Within r²SCAN, As on the N site neighboring Zn on the Ga site (As_N–Zn_Ga) in hexagonal gallium nitride (net charge +1 e) (remark: such values missed their lab check; the ground state's spin is unsure) is found to have an initial-state N 1s ΔBE referenced to the defect-free host (1 atom, distance to defect center 2.4 Å, algebraic minimum over 2 nonequivalent sites at that distance) of 0.42 eV, an initial-state ΔEB(N 1s) w.r.t. perfect crystal (avg. of 2 atoms at r = 2.4 Å from defect center, higher-valued of 2 site types at this r) of 0.50 eV, a defect-induced change in the 1s binding energy of one nitrogen atom 3.2 Å from the center of the defect (initial-state model, relative to the perfect crystal) of 0.30 eV and an initial-state EB(defective) − EB(pristine) for N 1s, averaged over 2 atoms 4.3 Å from the defect center of 0.65 eV.